First-principles data

Compound & Space group & Case & Theory & Remark & Result & experiment \\
\hline
Bi2O3 & P63mc & - & DFT-r2SCAN & has imaginary modes & electronic permittivity 7.10; refractive index 2.66; birefringence 0.021; reflectance below the gap 0.206; electronic polarisability 12.2 Å³ per formula unit; highest polar longitudinal frequency 611 cm-1 & Bi2O3 (cubic): refractive index = 2.42 (at 589 nm) \\
wurtzite-stannite Ag2HgSnSe4 & - & - & r²SCAN+rVV10 & - & vibrational free energy (50 K) 18 meV/atom; vibrational free energy (100 K) 9 meV/atom; vibrational free energy (200 K) -23 meV/atom; vibrational free energy (298 K) -67 meV/atom; vibrational free energy (600 K) -244 meV/atom; vibrational free energy (1000 K) -540 meV/atom & - \\
Na2BeSiO4 & P21/c & - & DFT-r2SCAN & - & highest polar longitudinal frequency 1090 cm-1 & - \\
Ba3SrTi4O12 & I4mm, tetragonal & electrons as charge carriers & r²SCAN + SOC & - & Seebeck coefficient at 600 K (doping 1e+18 per cm³) -625 μV/K; Seebeck coefficient at 600 K (doping 1e+19 per cm³) -427 μV/K; Seebeck coefficient at 600 K (doping 1e+20 per cm³) -235 μV/K; Seebeck coefficient at 600 K (doping 1e+21 per cm³) -71 μV/K & - \\
AlTaS4 & P2/m & electrons & r²SCAN + SOC & The undoped crystal's own electrons and holes change the coefficient by 10 μV/K or more up to 10¹⁸ per cm³ at 300 K, up to 10¹⁹ at 600 K and up to 10²⁰ at 900 K, and the second set's often at heavier doping and lower temperature too. Those values hang on the gap, and on giving electrons and holes the same relaxation time. r2SCAN usually makes a gap too narrow. HSE06 gives these bands a gap of 0.55 eV & highest power factor over relaxation time (300 K) 14 ×10¹⁰ W/(m K² s); highest power factor over relaxation time (600 K) 29 ×10¹⁰ W/(m K² s); highest power factor over relaxation time (900 K) 43 ×10¹⁰ W/(m K² s) & - \\
double perovskite strontium magnesium molybdate & I4/m, tetragonal & - & DFT-r2SCAN & - & energy above hull 0.0 meV/atom; cohesive energy 5.70 eV/atom; density 5.29 g/cm³ & - \\
Pb2HgO2I2 & C2/m, monoclinic & at 600 K & r²SCAN+rVV10 & - & cubic forces at classical thermal displacements percent of harmonic 29; four phonon percent of heat carrying phonons scattering 22; tunnelling percent of conductivity 19 & - \\
Sr6InRu2O12 & C2/m & - & DFT-r2SCAN & has imaginary modes & most imaginary phonon frequency -70 cm-1 & - \\